Calculated properties

| formula | case | theory | remark | core-level W 4f7/2 binding energy (from the Fermi level, calibrated to one measured line) [eV] | core-level W 4f7/2 binding-energy shift (relative to the substrate's own line) [eV] |
|---|---|---|---|---|---|
| bare W(110) | surface W atom (bonded to 10 W, and to 2 Si of the adsorbate; level with the adsorbate-free surface's top heavy atom) beside reacted Si2Cl6 (split into ClSi (on W), Cl2Si (on W) and 3 × Cl (on W)), coverage 0.88 per nm² | RPBE ΔSCF on r2SCAN+rVV10 geometries | its lab check passed, but had no case like this; other products may be lower | 30.98 | -0.41 |